DFT results

According to DFT-PBE, L21 Co₂MnGa (+1.5% strain applied along the [110] axis) has a volume of 12 Å³/atom. According to MACE-MPA-0 (machine-learned potential), kagome LuMn₆Sn₆ (#191) (biaxial ε∥ = +1%, (0001) plane) has a volume of 19 Å³/atom. At the LAK level, ordered ZnS₀.₅Se₀.₅ (#156) shows a volume of 22 Å³/atom. According to PET-OMAD-S (machine-learned potential), Al1 Au1 Te2 (#166) has a volume of 24 Å³/atom.